{"compound": "Ga2 Y1 Zn1", "space_group": "P4/mmm, tetragonal", "system": "neutral zinc-on-gallium antisite (Zn(Ga)), 32-atom cell", "method": "r2SCAN+rVV10", "density of states N(E) averaged over approximately EF ± 0.4 eV [states/eV per atom]": 0.331}
{"compound": "Cr1 O4 Sc1", "space_group": "I4_1/amd, tetragonal", "method": "r2SCAN+rVV10", "density of states N(E) averaged over approximately EF ± 0.4 eV [states/eV per atom]": 0.309, "spin polarization P close to the Fermi level [%]": 99.54, "maximum local spin moment [Bohr magnetons]": 0.866}
{"compound": "In3AlAs2Sb2", "space_group": "Amm2", "system": "neutral F interstitial, 32-atom cell", "method": "HSE06 hybrid DFT", "computed largest spacing between adjacent energy levels near the Fermi level [eV]": 0.486, "computed electronic gap between occupied and empty levels [eV]": 0.000}
{"compound": "Ni9 W4", "space_group": "R-3m, rhombohedral", "method": "DFT (PBEsol)", "ΔEf [eV/atom]": 0.0}
{"compound": "H6 Sn1 Sr1", "space_group": "R-3, rhombohedral", "method": "HSE03", "computed bandgap [eV]": 1.8}
{"compound": "Ag1 Au1 N2 O6", "space_group": "P2, monoclinic", "method": "r2SCAN meta-GGA", "mean atomic volume [Å³ per atom]": 13}
{"compound": "As1 Ca1 H1 Mn1", "space_group": "P4/nmm, tetragonal", "system": "neutral hydrogen vacancy (V(H)), 32-atom cell", "method": "PBEsol+DMFT", "maximum long-time d-shell magnetic moment in the paramagnetic phase [Bohr magnetons]": 3.778, "max. instantaneous d moment [Bohr magnetons]": 3.890}
{"compound": "H1 O2 Rb1 S1", "space_group": "C2/m, monoclinic", "system": "substitutional radium impurity at the rubidium site (Ra(Rb)) (5-fold site), 1 in 8", "method": "r2SCAN meta-GGA", "remark": "doubtful: the cell isn't fully relaxed", "total spin moment per cell [Bohr magnetons]": 1, "maximum local spin moment [Bohr magnetons]": 0.307}